DFT results

According to HSE06 hybrid DFT, NbVAl6 (P4/mmm) (remark: without LO-TO splitting) has a highest-frequency Γ mode without LO–TO splitting of 381 1/cm.
At the SevenNet-l3i5 (machine-learned potential) level, NaTbO2 (I41/amd) shows a volume per atom of 14.2 Å³/atom.